r²SCAN+rVV10 run on R-3m LaCuO2(11-20) on R3c LiNbO3(11-20) finished: work of separation W_sep = 1.02 J/m2, minimum interfacial distance = 1.98 Å, interface dipole potential step ΔV = -1.94 eV
r²SCAN+rVV10 run on film of hexagonal lanthanum (0001) on tetragonal tantalum dioxide (100) finished: work of separation W_sep = 2.08 J/m2, minimum interfacial distance = 2.35 Å, contact potential difference Φ(La) − Φ(TaO2) = -1.22 eV
r²SCAN+rVV10 run on F-43m AlAs(110) on I-42d CuInSe2(110), fit 2 finished: work of separation W_sep = 0.638 J/m2, minimum interfacial distance = 2.33 Å, interface dipole potential step ΔV = -0.0634 eV
r²SCAN+rVV10 run on film of cubic silicon (110) on Th3P4-type Th3Sb4 (110) finished: work of separation W_sep = 1.71 J/m2, minimum interfacial distance = 2.52 Å, interface dipole potential step ΔV = 0.671 eV
r²SCAN+rVV10 run on film of cubic AuZn (110) on hexagonal ruthenium (10-10) finished: work of separation W_sep = 3.68 J/m2, minimum interfacial distance = 2.55 Å, contact potential difference Φ(AuZn) − Φ(Ru) = 0.0746 eV
r²SCAN+rVV10 run on film of cubic PdCu3 (100) on rhombohedral copper aluminum oxide (01-12) (remark: this method failed a lab check: work of separation) finished: work of separation W_sep = 1.39 J/m2
r²SCAN+rVV10 run on film of C15 HfMo2 (111) on hexagonal Ti2InN (0001) finished: work of separation W_sep = 5.74 J/m2, minimum interfacial distance = 2.77 Å, contact potential difference Φ(HfMo2) − Φ(Ti2InN) = -0.0843 eV
r²SCAN+rVV10 run on film of hexagonal tantalum disulfide (0001) on hexagonal cadmium sulfide (10-10) (remark: this method failed a lab check: work of separation) finished: work of separation W_sep = 0.303 J/m2
r²SCAN+rVV10 run on film of fcc silver (100) on cubic titanium nitride (100) finished: work of separation W_sep = 1.59 J/m2, minimum interfacial distance = 2.37 Å, contact potential difference Φ(Ag) − Φ(TiN) = 1.42 eV
r²SCAN+rVV10 run on R-3m NaHoS2(10-14) on Fm-3m SrS(100) finished: work of separation W_sep = 0.427 J/m2, minimum interfacial distance = 2.88 Å, interface dipole potential step ΔV = 0.269 eV
r²SCAN+rVV10 run on film of orthorhombic magnesium dititanate (110) on monoclinic tantalum oxynitride (100) finished: work of separation W_sep = 1.40 J/m2, minimum interfacial distance = 1.90 Å, interface dipole potential step ΔV = -1.43 eV
r²SCAN+rVV10 run on film of cubic hafnium oxide (111) on hexagonal potassium bismuthide (0001) finished: work of separation W_sep = 0.238 J/m2, minimum interfacial distance = 3.29 Å, interface dipole potential step ΔV = 0.467 eV
r²SCAN+rVV10 run on film of ilmenite-type calcium stannate (10-14) on cubic lithium telluride (110), coincidence cell 2 finished: work of separation W_sep = 0.973 J/m2, minimum interfacial distance = 1.83 Å, interface dipole potential step ΔV = -0.422 eV
r²SCAN+rVV10 run on orthorhombic perovskite-structured sodium tantalate (001)/platinum (111) interface (remark: this method failed a lab check: a work of adhesion's change between two substrates) finished: work of separation W_sep = 0.930 J/m2, work of adhesion Wad (at most 2γ_metal) = 0.931 J/m2, wetting angle = 124 °
r²SCAN+rVV10 run on film of brownmillerite barium indate (100) on tetragonal AgIn5Se8 (001) finished: work of separation W_sep = 0.928 J/m2, minimum interfacial distance = 2.05 Å, interface dipole potential step ΔV = 0.219 eV
r²SCAN+rVV10 run on film of rhombohedral Bi4Se3 (0001) on hexagonal ruthenium (0001) finished: work of separation W_sep = 1.93 J/m2, minimum interfacial distance = 2.46 Å, contact potential difference Φ(Bi4Se3) − Φ(Ru) = -0.644 eV
r²SCAN+rVV10 run on rock salt-structured magnesium oxide (001)/platinum (001) interface (remark: this method failed a lab check: a work of adhesion's change between two substrates) finished: work of separation W_sep = 1.08 J/m2, work of adhesion Wad (at most 2γ_metal) = 1.08 J/m2, wetting angle = 125 ° [measured: Pt on MgO: work of adhesion = 1.51 J/m² ((100) face, solid metal particles, ultrahigh vacuum, GISAXS particle shape)]
r²SCAN+rVV10 run on C2/c MgGeO3(11-1) on Cmc21 Rb2S3(110) finished: work of separation W_sep = 0.852 J/m2, minimum interfacial distance = 2.25 Å, interface dipole potential step ΔV = 2.68 eV
r²SCAN+rVV10 run on film of trigonal Sb2Te (0001) on antifluorite lithium oxide (111) (remark: this method failed a lab check: work of separation) finished: work of separation W_sep = 0.293 J/m2
r²SCAN+rVV10 run on film of hexagonal molybdenum disulfide (0001) on γ-Bi2MoO6 (100) finished: work of separation W_sep = 0.341 J/m2, minimum interfacial distance = 2.92 Å, interface dipole potential step ΔV = -0.325 eV
r²SCAN+rVV10 run on film of columbite calcium metaniobate (100) on tetragonal AlGaAs2 (100) [zincblende (110)], coincidence cell 2 finished: work of separation W_sep = 0.639 J/m2, minimum interfacial distance = 1.78 Å, interface dipole potential step ΔV = -2.52 eV
r²SCAN+rVV10 run on Pnna GeAsSe(001) on P42/nmc HfO2(100), fit 2 finished: work of separation W_sep = 0.458 J/m2, minimum interfacial distance = 2.96 Å, interface dipole potential step ΔV = -0.181 eV
r²SCAN+rVV10 run on film of fcc gold (100) on hexagonal copper scandium oxide (11-20), coincidence cell 2 (remark: this method failed a lab check: work of separation) finished: work of separation W_sep = 1.13 J/m2
r²SCAN+rVV10 run on film of rhombohedral KHoS2 (10-14) on rhombohedral ZnPtF6 (01-12) finished: work of separation W_sep = 0.431 J/m2, minimum interfacial distance = 2.28 Å, interface dipole potential step ΔV = -1.46 eV
r²SCAN+rVV10 run on P3121 Te(10-10) on I4/mmm Th2N2Te(103) finished: work of separation W_sep = 0.513 J/m2, minimum interfacial distance = 2.42 Å, interface dipole potential step ΔV = 0.438 eV
r²SCAN+rVV10 run on fluorite-structured cadmium fluoride (111)/bismuth (0001) interface (remark: this method failed a lab check: a work of adhesion's change between two substrates) finished: work of separation W_sep = 0.400 J/m2, work of adhesion Wad (at most 2γ_metal) = 0.401 J/m2
r²SCAN+rVV10 run on P63/mmc NbSe2(0001) on Fm-3m Cu(111), fit 2 finished: work of separation W_sep = 1.49 J/m2, minimum interfacial distance = 2.37 Å, contact potential difference Φ(NbSe2) − Φ(Cu) = 0.822 eV
r²SCAN+rVV10 run on F-43m GaAs(110) on I41/amd TiO2(112) finished: work of separation W_sep = 0.295 J/m2, minimum interfacial distance = 1.86 Å, interface dipole potential step ΔV = -0.276 eV
r²SCAN+rVV10 run on R-3m Ti8C5(01-12) on Fm-3m Au(100) finished: work of separation W_sep = 2.74 J/m2, minimum interfacial distance = 2.37 Å, contact potential difference Φ(Ti8C5) − Φ(Au) = -1.51 eV
r²SCAN+rVV10 run on film of fcc gold (111) on orthorhombic dicalcium silicate (010) (remark: this method failed a lab check: work of separation) finished: work of separation W_sep = 0.685 J/m2
r²SCAN+rVV10 run on film of gallium selenide (0001) [P6_3/mmc] on monoclinic ditellurium pentoxide (001) finished: work of separation W_sep = 0.185 J/m2, minimum interfacial distance = 2.86 Å, interface dipole potential step ΔV = -0.0121 eV
r²SCAN+rVV10 run on film of tetragonal HgCdTe2 (100) [zincblende (110)] on cubic magnesium stannide (110) finished: work of separation W_sep = 1.07 J/m2, minimum interfacial distance = 2.80 Å, interface dipole potential step ΔV = 0.202 eV